Calculated properties

Crystal	Case	Method	Remark	Result
glassy InGaZnO$_4$	Ga atom (bonded to 4 O; 3.08 Å from the defect) at an O vacancy holding one H (charge -1; as H on metal; the missing O was bonded to 2 Ga and 1 Zn; nearest metals Ga at 1.9 Å, Zn at 2.1 Å, Ga at 2.7 Å, Ga at 3.1 Å and Zn at 3.4 Å)	LAK on r2SCAN geometries	such values missed their lab check; a learned potential made the glass; it may ionize in a larger cell; metals trap two of the electrons, and in HSE06 such forms are almost never as stable as charge +1	quadrupole coupling C_Q of ⁷¹Ga -13.9 MHz
glassy Ga$_2$O$_3$	Ga atom (bonded to 5 O; 3.54 Å from the defect) at an O vacancy holding two H (charge 0; as two H on metals; the missing O was bonded to 3 Ga; nearest metals Ga at 1.7 Å, Ga at 1.9 Å, Ga at 2.1 Å, Ga at 2.9 Å and Ga at 3.2 Å)	LAK on r2SCAN geometries	such values missed their lab check; a learned potential made the glass	quadrupole coupling C_Q of ⁷¹Ga -18.2 MHz
a-InGaZnO (In:Ga:Zn = 2:1:1)	Ga atom (bonded to 4 O at 1.84 to 1.89 Å), defect-free, quenched sample 1	DFT (r2SCAN)	such values missed their lab check; a learned potential made the glass	quadrupole coupling C_Q of ⁷¹Ga 21.1 MHz; field-gradient asymmetry η 0.15
a-InGaZnO (In:Ga:Zn = 5:1:6)	Ga atom (bonded to 5 O at 1.86 to 2.14 Å), defect-free, quenched sample 2	LAK on r2SCAN geometries	such values missed their lab check; a learned potential made the glass	quadrupole coupling C_Q of ⁷¹Ga -22.8 MHz
amorphous ternary oxide containing indium and gallium in a mole ratio of 2 to 1	Ga atom (bonded to 4 O; 2.93 Å from the defect) at interstitial H (charge -1; as H on metal; nearest metals In at 1.9 Å, Ga at 2.4 Å, In at 2.6 Å, Ga at 2.9 Å and In at 3.0 Å)	LAK on r2SCAN geometries	such values missed their lab check; a learned potential made the glass; usually not the lowest form at this charge	quadrupole coupling C_Q of ⁷¹Ga 14.2 MHz
a-InGaZnO (In:Ga:Zn = 3:2:1)	Ga atom (bonded to 4 O; 3.28 Å from the defect) at an O vacancy holding two H (charge 0; as two H on metals; the missing O was bonded to 2 In and 1 Zn; nearest metals In at 2.0 Å, Zn at 2.3 Å, In at 2.4 Å, Ga at 2.8 Å and Ga at 3.4 Å)	DFT (r2SCAN)	such values missed their lab check; a learned potential made the glass; the sign means little, as η is near 1	quadrupole coupling C_Q of ⁷¹Ga 10.3 MHz; field-gradient asymmetry η 0.96
amorphous ternary oxide containing gallium and zinc in a mole ratio of 5 to 1	Ga atom (neighbours O at 1.84, 1.86, 1.99, 2.01 and 2.11 Å; nearest metal Ga at 2.83 Å; 3.4 Å from the defect) at interstitial H (charge +1; as a hydroxyl; nearest metals Ga at 2.4 Å, Ga at 2.6 Å, Ga at 2.6 Å, Ga at 2.8 Å and Ga at 3.4 Å)	HSE06 on r2SCAN geometries	such values missed their lab check; a learned potential made the glass; includes a lasting rearrangement of the glass	quadrupole coupling C_Q of ⁷¹Ga -18.0 MHz; field-gradient asymmetry η 0.82
amorphous In-Ga-Zn oxide (In:Ga:Zn = 1:4:1)	Ga atom (bonded to 4 O; 3.51 Å from the defect) at interstitial H (charge +1; as a hydroxyl; nearest metals Ga at 2.5 Å, Zn at 2.5 Å, In at 3.0 Å, Ga at 3.4 Å and In at 3.4 Å)	DFT (r2SCAN)	such values missed their lab check; a learned potential made the glass	quadrupole coupling C_Q of ⁷¹Ga 16.3 MHz; field-gradient asymmetry η 0.33
amorphous ternary oxide containing indium and gallium in a mole ratio of 1 to 5	Ga atom (bonded to 4 O; 2.96 Å from the defect) at an O vacancy holding two H (charge 0; as two H on metals; the missing O was bonded to 3 Ga; nearest metals Ga at 2.0 Å, Ga at 2.0 Å, Ga at 2.5 Å, Ga at 3.2 Å and Ga at 3.6 Å)	LAK on r2SCAN geometries	such values missed their lab check; a learned potential made the glass	quadrupole coupling C_Q of ⁷¹Ga 14.4 MHz
amorphous ternary oxide containing indium and gallium in a mole ratio of 1 to 2	Ga atom (bonded to 5 O; 2.45 Å from the defect) at interstitial H (charge +1; as a hydroxyl; nearest metals Ga at 2.4 Å, Ga at 2.4 Å, Ga at 2.7 Å, Ga at 2.8 Å and Ga at 3.0 Å)	LAK on r2SCAN geometries	such values missed their lab check; a learned potential made the glass; includes a lasting rearrangement of the glass; the sign means little, as η is near 1	quadrupole coupling C_Q of ⁷¹Ga 10.9 MHz
a-InGaZnO (In:Ga:Zn = 2:3:1)	Ga atom (bonded to 4 O; to 5 O without the defect; 2.30 Å from the defect) at an O vacancy (charge 0; the missing O was bonded to 1 In and 3 Ga; nearest metals In at 1.8 Å, Ga at 2.0 Å, Ga at 2.3 Å, Ga at 2.3 Å and Zn at 3.5 Å)	LAK on r2SCAN geometries	such values missed their lab check; a learned potential made the glass	quadrupole coupling C_Q of ⁷¹Ga 18.3 MHz
a-InGaZnO (In:Ga:Zn = 1:3:2)	Ga atom (bonded to 5 O at 1.83 to 2.00 Å), defect-free, quenched sample 3	r2SCAN with semicore states	such values missed their lab check; a learned potential made the glass	quadrupole coupling C_Q of ⁷¹Ga -12.0 MHz
a-InGaZnO (In:Ga:Zn = 3:1:2)	Ga atom (bonded to 5 O; to 4 O without the defect; 3.56 Å from the defect) at interstitial H (charge -1; as H on metal; nearest metals Zn at 1.8 Å, In at 1.9 Å, Zn at 2.5 Å, In at 2.7 Å and Ga at 3.3 Å)	LAK on r2SCAN geometries	such values missed their lab check; a learned potential made the glass; usually not the lowest form at this charge; includes a lasting rearrangement of the glass	quadrupole coupling C_Q of ⁷¹Ga 15.1 MHz
amorphous ternary oxide containing gallium and zinc in a mole ratio of 2 to 1	Ga atom (bonded to 4 O at 1.80 to 1.90 Å), defect-free, quenched sample 1	r2SCAN with semicore states	such values missed their lab check; a learned potential made the glass	quadrupole coupling C_Q of ⁷¹Ga -25.0 MHz
a-InGaZnO (In:Ga:Zn = 1:2:1)	Ga atom (bonded to 4 O; 3.87 Å from the defect) at an O vacancy (charge 0; the missing O was bonded to 1 In and 2 Ga; nearest metals Ga at 1.4 Å, In at 1.7 Å, Ga at 2.9 Å, Zn at 3.3 Å and Ga at 3.4 Å)	DFT (r2SCAN)	such values missed their lab check; a learned potential made the glass	quadrupole coupling C_Q of ⁷¹Ga -35.6 MHz; field-gradient asymmetry η 0.53
amorphous ternary oxide containing indium and gallium in a mole ratio of 1 to 1	Ga atom (bonded to 4 O; 3.78 Å from the defect) at an O vacancy holding one H (charge -1; as H on metal; the missing O was bonded to 2 In and 1 Ga; nearest metals In at 1.8 Å, In at 2.1 Å, Ga at 2.1 Å, In at 3.7 Å and Ga at 3.7 Å)	HSE06 on r2SCAN geometries	such values missed their lab check; a learned potential made the glass; metals trap two of the electrons, and in HSE06 such forms are almost never as stable as charge +1	quadrupole coupling C_Q of ⁷¹Ga 22.5 MHz